crystal	system	method	remark	log10 of the uptake rate on oxidised TiN over that on SiO2 (150 °C)	log10 of the uptake rate on oxidised TiN over that on SiO2 (250 °C)	log10 of the uptake rate on oxidised TiN over that on SiO2 (350 °C)
TiN(111), with a full layer of O in the places of the next N, and H on one O in three versus amorphous SiO2 with 4.1 OH per nm²	initial uptake of methoxo(methyl)bis(methylcyclopentadienyl)hafnium with no inhibitor, precursor at 10 Pa	transition-state theory on optB88-vdW//r²SCAN+rVV10 (no better than guessing on published processes)	r2SCAN+rVV10 missed its lab check on sticking probabilities; first steps on ideal surfaces, not a film's selectivity; one patch of a glass that a learned potential made; the reference surface relaxed to a lower form; the slab has a lower form; this approach missed its lab check on selectivity; uptake on oxidised TiN may be too low	-2.7	-3.7	-4.2